crystal; system; method; remark; mean length of the stretching bonds [Å]
β-Si3N4(0001) covered with NH2 (6.0 nm⁻²) and NH (6.0 nm⁻²); "band of the Mo-C stretch of C bonded to Mo and O (the higher in wavenumber of 2 such; one mode per cell) at the reacting site after the step Mo(CO)6 → Mo(CO)5* + CO, lateral cell size 1.5 nm²"; rev-vdW-DF2; the product may have lower forms; 1.981